compound, case, functional, remark, "Cu 2p3/2 binding energy (referenced to the Fermi level, calibrated to one measured line) [eV]", copper 2p3/2 core-electron binding energy shift (ΔCEBE) from the same level in the substrate [eV]
clean Cu(111) surface, "surface Cu atom (bonded to 9 Cu, and to Ti of the adsorbate; 0.2 Å below the adsorbate-free surface's top heavy atom) beside intact adsorbed TiBr4, coverage 1.14 per nm²", RPBE ΔSCF on r²SCAN+rVV10 geometries, "its lab check passed, but had no case like this", 933.22, 0.41